Simulation summary

- wurtzite Al₀.₈₆Sc₀.₁₄N(0001) capacitor with N-terminated MoN(0001) electrodes under short-circuit boundary conditions, 8 cation planes thick, ordered alloy with zigzag chains of the rarer cation, NiAs-type MoN strained to fit the film, abrupt single-domain model, at the interface that the polarization points away from: r²SCAN+rVV10 (remark: not checked against measurements; an electrode reconstructed) interfacial density of contacts between film N and electrode N atoms 8.2 per nm², d_min(film N–electrode N) 1.40 Å, N–N distance averaged over contacts spanning the film–electrode interface 1.41 Å, surface density of contacts between the film's Al and the electrode's N 3.3 per nm², d_min(Al_film–N_electrode) 1.98 Å, mean interfacial bond length between film Al and electrode N 2.02 Å